{"compound": "bare Rh(111)", "system": "bis(ethylcyclopentadienyl)ruthenium adsorbed, 0.99 nm² cell", "method": "r²SCAN+rVV10", "remark": "crowded by its periodic images; r2SCAN+rVV10's magnetism here may be an artefact; the adsorbed molecule has a nearly broken bond", "shortest distance from the molecule's Ru to the surface's Rh [Å]": 2.50, "shortest distance from the molecule's C to the surface's Rh [Å]": 2.08, "elongation of the molecule's most stretched Ru-C bond on adsorption [%]": 100, "net Bader charge of the adsorbed molecule [e]": -0.05}